First-principles data

OsSb2 (space group Pnnm), -1% uniaxial strain along [100]; PBEsol; softest optical mode frequency at q = 0 (negative if unstable): 93.73 cm^-1
Sc2AlN3 (space group C2/m); SevenNet-0 (machine-learned potential); softest optical mode frequency at q = 0 (negative if unstable): -142.1 cm^-1